Calculated properties

H$_{2}$ZnO$_{2}$, 2D sheet, biaxial in-plane strain ε = +1% by r²SCAN → lowest zone-center optical phonon frequency (negative if imaginary) 224.8 1/cm
YLuAl2O6 (I-42m) by SevenNet-l3i5 (machine-learned potential) → lowest zone-center optical phonon frequency (negative if imaginary) -191.8 1/cm
Fe2CoPd2 (I4mm) by EAM (force field) → lowest zone-center optical phonon frequency (negative if imaginary) 113.5 1/cm
Nb2MoRu3Si3 (Amm2) by PET-OMAD-S (machine-learned potential) → lowest zone-center optical phonon frequency (negative if imaginary) 98.91 1/cm